cubic Mo3Al (Pm-3n, #223), vacancy-mediated Zn diffusion, at a Mo lattice site with a paired Mo vacancy, rich limits bounded by the pure elements or by spontaneously forming vacancies, no competing compounds included
functional: RPBE on r²SCAN geometries
remark: the same calculation in r2SCAN missed its lab check; an upper bound; diffusion in real samples may be far faster
Q with thermal equilibrium vacancies (Mo-rich limit): 5.42 eV
Q with thermal equilibrium vacancies (Al-rich limit): 5.11 eV

cubic ZrN (Fm-3m, #225), vacancy-mediated Sc diffusion, at a Zr lattice site with a paired Zr vacancy, rich limits bounded by the pure elements or by spontaneously forming vacancies, no competing compounds included
functional: r2SCAN
remark: this method missed its lab check; diffusion in real samples may be far faster
Q with thermal equilibrium vacancies (Zr-rich limit): 6.64 eV
Q with thermal equilibrium vacancies (N-rich limit): 4.42 eV

trigonal Ta2C (P-3m1, #164), vacancy-mediated Mg diffusion, at a Ta lattice site with a paired Ta vacancy, rich limits bounded by the pure elements or by spontaneously forming vacancies, no competing compounds included
functional: optB86b-vdW on r²SCAN geometries
remark: the same calculation in r2SCAN missed its lab check; diffusion in real samples may be far faster
Q with thermal equilibrium vacancies (Ta-rich limit): 8.27 eV
Q with thermal equilibrium vacancies (C-rich limit): 7.27 eV

trigonal W2C (P-31m, #162), vacancy-mediated Ge diffusion, at a W lattice site with a paired W vacancy, rich limits bounded by the pure elements or by spontaneously forming vacancies, no competing compounds included
functional: RPBE on r²SCAN geometries
remark: the same calculation in r2SCAN missed its lab check; diffusion in real samples may be far faster
Q with thermal equilibrium vacancies (W-rich limit): 3.16 eV
Q with thermal equilibrium vacancies (C-rich limit): 3.11 eV

hexagonal NbN (P-6m2, #187), vacancy-mediated Ga diffusion, at a Nb lattice site with a paired Nb vacancy, rich limits bounded by the pure elements or by spontaneously forming vacancies, no competing compounds included
functional: RPBE on r²SCAN geometries
remark: the same calculation in r2SCAN missed its lab check; diffusion in real samples may be far faster
Q with thermal equilibrium vacancies (Nb-rich limit): 5.18 eV
Q with thermal equilibrium vacancies (N-rich limit): 3.27 eV

hexagonal HfB2 (P6/mmm, #191), vacancy-mediated Mo diffusion, at a Hf lattice site with a paired Hf vacancy, rich limits bounded by the pure elements or by spontaneously forming vacancies, no competing compounds included
functional: r2SCAN
remark: this method missed its lab check; may not be converged with the cell's size; a lower path may be missing; diffusion in real samples may be far faster
Q with thermal equilibrium vacancies (Hf-rich limit): 10.66 eV
Q with thermal equilibrium vacancies (B-rich limit): 7.45 eV

hexagonal Ta2AlC (P63/mmc, #194), vacancy-mediated Rh diffusion, replacing aluminum, with an aluminum-site vacancy as its partner
functional: optB86b-vdW on r²SCAN geometries
remark: the same calculation in r2SCAN missed its lab check; diffusion in real samples may be far faster
activation energy of diffusion with equilibrium vacancies, referenced to bulk Al: 3.77 eV

orthorhombic TiSi2 (Cmcm, #63), vacancy-mediated Co diffusion, Ti-site substitution plus Ti vacancy, a < c < b cell convention, element-rich limits at the elemental phases or spontaneous vacancy onset, ignoring other compounds
functional: r2SCAN
remark: this method missed its lab check; an upper bound; a lower path may be missing; diffusion in real samples may be far faster
Q with thermal equilibrium vacancies (Ti-rich limit): 6.41 eV
Q with thermal equilibrium vacancies (Si-rich limit): 5.00 eV

hexagonal NbSi2 (P6222, #180), vacancy-mediated Pt diffusion, at a Nb lattice site with a paired Nb vacancy, rich limits bounded by the pure elements or by spontaneously forming vacancies, no competing compounds included
functional: PBEsol on r²SCAN geometries
remark: the same calculation in r2SCAN missed its lab check; an upper bound; diffusion in real samples may be far faster
Q with thermal equilibrium vacancies (Nb-rich limit): 8.46 eV
Q with thermal equilibrium vacancies (Si-rich limit): 6.48 eV

hexagonal Hf (P63/mmc, #194), vacancy-mediated Y diffusion, replacing hafnium, with a hafnium-site vacancy as its partner
functional: PBEsol on r²SCAN geometries
remark: the same calculation in r2SCAN missed its lab check on differences between solutes
activation energy for diffusion including vacancy formation, thermal equilibrium vacancies: 3.15 eV
Ea for diffusion at constant cv: 0.80 eV

RuAl (Pm-3m), Cr migration by the vacancy mechanism, on Ru's site, paired with a vacancy of Ru, rich limits set by the pure elements or spontaneous vacancies, ignoring other compounds
functional: RPBE on r²SCAN geometries
remark: the same calculation in r2SCAN missed its lab check; an upper bound; diffusion in real samples may be far faster
Q with thermal equilibrium vacancies (Ru-rich limit): 3.62 eV
Q with thermal equilibrium vacancies (Al-rich limit): 2.35 eV

cubic HfC (Fm-3m, #225), vacancy-mediated Cd diffusion, at a C lattice site with a paired C vacancy, rich limits bounded by the pure elements or by spontaneously forming vacancies, no competing compounds included
functional: PBEsol on r²SCAN geometries
remark: the same calculation in r2SCAN missed its lab check; diffusion in real samples may be far faster
Q with thermal equilibrium vacancies (Hf-rich limit): 3.55 eV
Q with thermal equilibrium vacancies (C-rich limit): 4.77 eV